Calculated properties

germania (GeO2) [I41/amd, #141] was studied in r2SCAN, where its minimum Ge–O interatomic distance equals 1.87 Å.
CaF6KZn [Imma, #74] was studied in r2SCAN, where its minimum Zn–F interatomic distance equals 1.87 Å, its minimum Ca–F interatomic distance equals 2.21 Å and its minimum K–F interatomic distance equals 2.66 Å.
CeCl5Rb [C2/c, #15] was studied in r2SCAN+rVV10, where its minimum Ce–Cl interatomic distance equals 2.55 Å and its minimum Rb–Cl interatomic distance equals 3.27 Å.
Within r2SCAN+rVV10, Br10RbRe3 [C2/m, #12] is found to have a distance between nearest rhenium atoms of 2.42 Å, a minimum Re–Br interatomic distance of 2.43 Å and a minimum Rb–Br interatomic distance of 3.32 Å.
La2Pt3Al4Si2 [Cmmm] was studied in r2SCAN, where its minimum Pt–Si interatomic distance equals 2.43 Å, its minimum Pt–Al interatomic distance equals 2.54 Å and its minimum La–Si interatomic distance equals 3.21 Å.
Within r2SCAN, Yb3PbO [Pm-3m] is found to have a minimum Yb–O interatomic distance of 2.39 Å and a minimum Yb–Pb interatomic distance of 3.39 Å.
F6MgTl2V [Fm-3m, #225] was studied in r2SCAN+U, where its minimum Mg–F interatomic distance equals 2.02 Å, its minimum V–F interatomic distance equals 2.12 Å and its minimum Tl–F interatomic distance equals 2.92 Å.
Within r2SCAN+U, CrO4W [Cmmm, #65] is found to have a minimum W–O interatomic distance of 1.91 Å and a minimum Cr–O interatomic distance of 1.98 Å.
CuNi3 [R-3m, #166] was studied in r2SCAN, where its minimum Ni–Cu interatomic distance equals 2.41 Å and its distance between nearest nickel atoms equals 2.41 Å.
magnesium germanium nitride (MgGeN2) [Cm, #8] was studied in r2SCAN, where its minimum Ge–N interatomic distance equals 1.78 Å and its minimum Mg–N interatomic distance equals 2.00 Å.
BeSeO3·H2O [P212121, #19] was studied in r2SCAN, where its minimum H–O interatomic distance equals 0.98 Å, its minimum Be–O interatomic distance equals 1.62 Å and its minimum Se–O interatomic distance equals 1.70 Å.
Within r2SCAN+rVV10, STeTi [P3m1, #156] is found to have a minimum Ti–S interatomic distance of 2.40 Å and a minimum Ti–Te interatomic distance of 2.79 Å.
Within r2SCAN, CuIr2Sn [Fm-3m, #225] is found to have a minimum Ir–Cu interatomic distance of 2.68 Å and a minimum Ir–Sn interatomic distance of 2.68 Å.
Within r2SCAN, LaPt3As [I4mm] is found to have a minimum Pt–As interatomic distance of 2.40 Å and a minimum La–Pt interatomic distance of 3.06 Å.
Within r2SCAN, F3HMgRb2 [Immm, #71] is found to have a minimum Mg–F interatomic distance of 2.00 Å, a minimum Mg–H interatomic distance of 2.02 Å and a minimum Rb–F interatomic distance of 2.85 Å.
MgIn2O4 [Cm] was studied in r2SCAN, where its minimum Mg–O interatomic distance equals 2.01 Å and its minimum In–O interatomic distance equals 2.05 Å.